With r2SCAN, we obtain for an O atom (bonded to 3 Ga at 1.87 to 1.96 Å) in amorphous indium-gallium oxide (1:5 In:Ga) (pristine structure from quench run 7) (remark: such values missed their lab check; a learned potential made the glass; the sign means little, as η is near 1) a ¹⁷O QCC (C_Q) of 4.48 MHz and an EFG asymmetry parameter η of 0.98. With r2SCAN, we obtain for an O atom (bonded to 3 Ga and 1 Zn; to 2 Ga and 1 Zn without the defect; 2.84 Å from the defect) at interstitial H (charge -1; as H on metal; nearest metals Ga at 1.5 Å, Zn at 2.0 Å, Ga at 3.0 Å, Ga at 3.3 Å and Ga at 3.3 Å) in amorphous gallium-zinc oxide (5:1 Ga:Zn) (remark: such values missed their lab check; a learned potential made the glass; usually not the lowest form at this charge; includes a lasting rearrangement of the glass) a ¹⁷O QCC (C_Q) of 3.46 MHz and an EFG asymmetry parameter η of 0.58. With r2SCAN, we obtain for an O atom (bonded to 2 Ga and 1 Zn; 3.14 Å from the defect) at an O vacancy (charge +2; the missing O was bonded to 3 Ga; nearest metals Ga at 1.9 Å, Ga at 2.1 Å, Ga at 2.4 Å, Ga at 3.3 Å and Ga at 3.3 Å) in In-Ga-Zn oxide (amorphous, 1:3:2 metal atomic ratio) (remark: such values missed their lab check; a learned potential made the glass; includes a lasting rearrangement of the glass) a ¹⁷O QCC (C_Q) of 5.53 MHz and an EFG asymmetry parameter η of 0.77. Calculations on an O atom (bonded to 4 Zn; 3.22 Å from the defect) at interstitial H (charge -1; as a hydroxyl; nearest metals Zn at 2.4 Å, Ga at 2.4 Å, Zn at 2.5 Å, Zn at 2.6 Å and Ga at 2.6 Å) in In-Ga-Zn oxide (amorphous, 1:3:6 metal atomic ratio) with LAK on r2SCAN geometries (remark: such values missed their lab check; a learned potential made the glass; metals trap two of the electrons, and in HSE06 such forms are almost never as stable as charge +1; includes a lasting rearrangement of the glass; the sign means little, as η is near 1) yield a ¹⁷O QCC (C_Q) of -2.39 MHz. Calculations on an O atom (bonded to 1 In and 3 Zn; to 1 In and 2 Zn without the defect; 3.79 Å from the defect) at an O vacancy (charge +2; the missing O was bonded to 2 In and 2 Zn; nearest metals Zn at 2.3 Å, Zn at 2.4 Å, In at 2.4 Å, In at 2.7 Å and Zn at 2.9 Å) in amorphous indium-zinc oxide (1:5 In:Zn) with HSE06 on r2SCAN geometries (remark: such values missed their lab check; a learned potential made the glass) yield a ¹⁷O QCC (C_Q) of 4.63 MHz. With r2SCAN, we obtain for an O atom (bonded to 1 In and 2 Ga; 3.43 Å from the defect) at interstitial H (charge +1; as a hydroxyl; nearest metals Ga at 2.4 Å, Ga at 2.5 Å, In at 3.0 Å, Ga at 3.2 Å and Ga at 3.3 Å) in amorphous In-Ga oxide (In:Ga = 1:2) (remark: such values missed their lab check; a learned potential made the glass; includes a lasting rearrangement of the glass) a ¹⁷O QCC (C_Q) of 3.90 MHz and an EFG asymmetry parameter η of 0.69. With LAK on r2SCAN geometries, we obtain for an O atom (bonded to 3 Ga; 2.68 Å from the defect) at an O vacancy (charge 0; the missing O was bonded to 3 Ga; nearest metals Ga at 1.4 Å, Ga at 1.6 Å, Ga at 2.3 Å, Ga at 3.1 Å and Ga at 3.6 Å) in a-Ga$_{2}$O$_{3}$ (remark: such values missed their lab check; a learned potential made the glass) a ¹⁷O QCC (C_Q) of 5.36 MHz. With r2SCAN, we obtain for an O atom (bonded to 4 In at 2.16 to 2.31 Å) in amorphous indium-gallium oxide (2:1 In:Ga) (pristine structure from quench run 3) (remark: such values missed their lab check; a learned potential made the glass) a ¹⁷O QCC (C_Q) of -2.50 MHz and an EFG asymmetry parameter η of 0.68. Calculations on an O atom (bonded to 2 In and 2 Zn; 3.94 Å from the defect) (the lower in coupling of 2 such) at an O vacancy holding two H (charge +2; as one H on metal and a hydroxyl; the missing O was bonded to 2 In and 2 Zn; nearest metals In at 2.1 Å, Zn at 2.1 Å, Zn at 2.4 Å, In at 2.8 Å and Zn at 3.0 Å) in amorphous indium-zinc oxide (1:2 In:Zn) with LAK on r2SCAN geometries (remark: such values missed their lab check; a learned potential made the glass) yield a ¹⁷O QCC (C_Q) of -2.26 MHz. With HSE06 on r2SCAN geometries, we obtain for an O atom (bonded to 2 Ga and 1 Zn; 2.80 Å from the defect) at interstitial H (charge -1; as H on metal; nearest metals Ga at 1.6 Å, Zn at 2.9 Å, Zn at 3.1 Å, Ga at 3.2 Å and Zn at 3.4 Å) in amorphous Ga-Zn oxide (Ga:Zn = 1:2) (remark: such values missed their lab check; a learned potential made the glass; usually not the lowest form at this charge) a ¹⁷O QCC (C_Q) of 4.96 MHz. With r2SCAN, we obtain for an O atom (bonded to 1 In, 1 Ga and 2 Zn; 3.05 Å from the defect) at an O vacancy holding two H (charge +2; as one H on metal and a hydroxyl; the missing O was bonded to 2 In and 2 Zn; nearest metals In at 1.9 Å, Zn at 2.1 Å, Zn at 2.2 Å, Ga at 3.1 Å and In at 3.2 Å) in In-Ga-Zn oxide (amorphous, 1:1:4 metal atomic ratio) (remark: such values missed their lab check; a learned potential made the glass) a ¹⁷O QCC (C_Q) of 3.23 MHz and an EFG asymmetry parameter η of 0.25. Calculations on an O atom (bonded to 4 In at 2.09 to 2.26 Å) in amorphous indium-gallium oxide (3:1 In:Ga) (pristine structure from quench run 5) with r2SCAN (remark: such values missed their lab check; a learned potential made the glass) yield a ¹⁷O QCC (C_Q) of -1.75 MHz and an EFG asymmetry parameter η of 0.14. Calculations on an O atom (bonded to 1 In, 1 Ga and 1 Zn; to 2 In, 1 Ga and 1 Zn without the defect; 2.98 Å from the defect) at an O vacancy (charge +2; the missing O was bonded to 2 In and 1 Zn; nearest metals Zn at 2.4 Å, Zn at 2.6 Å, In at 2.7 Å, In at 3.0 Å and In at 3.1 Å) in In-Ga-Zn oxide (amorphous, 2:1:3 metal atomic ratio) with HSE06 on r2SCAN geometries (remark: such values missed their lab check; a learned potential made the glass) yield a ¹⁷O QCC (C_Q) of 4.01 MHz. With LAK on r2SCAN geometries, we obtain for an O atom (bonded to 1 In and 3 Zn; 3.09 Å from the defect) at an O vacancy (charge 0; the missing O was bonded to 1 In and 2 Zn; nearest metals Zn at 1.7 Å, In at 1.8 Å, Zn at 2.4 Å, In at 3.5 Å and In at 3.5 Å) in amorphous indium-zinc oxide (2:1 In:Zn) (remark: such values missed their lab check; a learned potential made the glass; includes a lasting rearrangement of the glass) a ¹⁷O QCC (C_Q) of 1.70 MHz. Calculations on an O atom (bonded to 4 Zn; 3.41 Å from the defect) at an O vacancy holding one H (charge +1; as H on metal; the missing O was bonded to 1 Ga and 3 Zn; nearest metals Zn at 1.7 Å, Zn at 2.1 Å, Zn at 2.2 Å, Ga at 3.0 Å and Zn at 3.4 Å) in amorphous gallium-zinc oxide (1:5 Ga:Zn) with r2SCAN (remark: such values missed their lab check; a learned potential made the glass) yield a ¹⁷O QCC (C_Q) of -1.58 MHz and an EFG asymmetry parameter η of 0.28. Calculations on an O atom (bonded to 1 In and 2 Ga at 1.84 to 2.25 Å) in In-Ga-Zn oxide (amorphous, 2:3:1 metal atomic ratio) (pristine structure from quench run 7) with HSE06 on r2SCAN geometries (remark: such values missed their lab check; a learned potential made the glass; the sign means little, as η is near 1) yield a ¹⁷O QCC (C_Q) of -5.62 MHz. Calculations on an O atom (bonded to 3 In and 1 Ga at 2.05 to 2.23 Å) in amorphous In-Ga-Zn oxide (In:Ga:Zn = 2:1:1) (defect-free, quenched sample 8) with r2SCAN (remark: such values missed their lab check; a learned potential made the glass) yield a ¹⁷O QCC (C_Q) of 3.06 MHz and an EFG asymmetry parameter η of 0.46. With HSE06 on r2SCAN geometries, we obtain for an O atom (bonded to 3 Ga; 3.21 Å from the defect) at an O vacancy holding two H (charge 0; as two H on metals; the missing O was bonded to 2 In and 1 Ga; nearest metals Ga at 1.7 Å, In at 2.2 Å, In at 2.2 Å, In at 3.6 Å and Ga at 3.7 Å) in amorphous indium-gallium oxide (1:1 In:Ga) (remark: such values missed their lab check; a learned potential made the glass) a ¹⁷O QCC (C_Q) of 5.96 MHz. With r2SCAN, we obtain for an O atom (bonded to 1 Ga and 3 Zn; 2.31 Å from the defect) at interstitial H (charge -1; as H on metal; nearest metals Ga at 1.5 Å, Zn at 2.1 Å, Ga at 2.7 Å, Zn at 2.9 Å and Ga at 3.1 Å) in amorphous gallium-zinc oxide (1:1 Ga:Zn) (remark: such values missed their lab check; a learned potential made the glass; usually not the lowest form at this charge) a ¹⁷O QCC (C_Q) of -2.37 MHz and an EFG asymmetry parameter η of 0.83. Calculations on an O atom (bonded to 2 In and 2 Zn; 3.68 Å from the defect) at an O vacancy holding two H (charge +2; as one H on metal and a hydroxyl; the missing O was bonded to 1 Ga and 2 Zn; nearest metals Ga at 1.9 Å, Zn at 2.0 Å, Zn at 2.5 Å, Ga at 3.3 Å and Zn at 3.4 Å) in In-Ga-Zn oxide (amorphous, 1:1:2 metal atomic ratio) with r2SCAN (remark: such values missed their lab check; a learned potential made the glass) yield a ¹⁷O QCC (C_Q) of 3.38 MHz and an EFG asymmetry parameter η of 0.61. Calculations on an O atom (bonded to 3 In and 1 Zn; 2.38 Å from the defect) at interstitial H (charge -1; as a hydroxyl; nearest metals Zn at 2.6 Å, Zn at 2.6 Å, In at 2.6 Å, In at 2.6 Å and Ga at 2.7 Å) in In-Ga-Zn oxide (amorphous, 5:1:3 metal atomic ratio) with LAK on r2SCAN geometries (remark: such values missed their lab check; a learned potential made the glass; metals trap two of the electrons, and in HSE06 such forms are almost never as stable as charge +1; includes a lasting rearrangement of the glass) yield a ¹⁷O QCC (C_Q) of -2.06 MHz. With LAK on r2SCAN geometries, we obtain for an O atom (bonded to 2 In, 1 Ga and 1 Zn; 3.13 Å from the defect) at an O vacancy holding two H (charge 0; as two H on metals; the missing O was bonded to 1 In and 2 Ga; nearest metals Ga at 2.0 Å, Ga at 2.2 Å, In at 2.7 Å, In at 3.4 Å and In at 3.6 Å) in In-Ga-Zn oxide (amorphous, 3:1:1 metal atomic ratio) (remark: such values missed their lab check; a learned potential made the glass) a ¹⁷O QCC (C_Q) of 2.46 MHz. With HSE06 on r2SCAN geometries, we obtain for an O atom (bonded to 3 In at 2.08 to 2.11 Å) in amorphous indium-zinc oxide (5:1 In:Zn) (pristine structure from quench run 4) (remark: such values missed their lab check; a learned potential made the glass) a ¹⁷O QCC (C_Q) of 4.10 MHz. With LAK on r2SCAN geometries, we obtain for an O atom (bonded to 3 In and 1 Ga; 3.33 Å from the defect) at an O vacancy (charge 0; the missing O was bonded to 3 In and 1 Zn; nearest metals In at 1.7 Å, Zn at 1.8 Å, In at 2.1 Å, In at 2.6 Å and Zn at 3.5 Å) in amorphous In-Ga-Zn oxide (In:Ga:Zn = 2:1:2) (remark: such values missed their lab check; a learned potential made the glass) a ¹⁷O QCC (C_Q) of -4.34 MHz.